formula & functional & remark & ΔG of adsorption at 200 °C and a pressure of 10 Pa, harmonic adsorbate model [eV] & ΔG of adsorption at 300 °C and a pressure of 10 Pa, harmonic adsorbate model [eV] & ΔG of adsorption at 400 °C and a pressure of 10 Pa, harmonic adsorbate model [eV] \\
\hline
adsorbed I2 on the Si-terminated (011) surface of MnP-type RhSi (axis convention b < a < c) & rev-vdW-DF2 & this method missed its lab check on binding energies; some starts fell apart, so it may be short-lived & 0.00 & 0.23 & 0.46 \\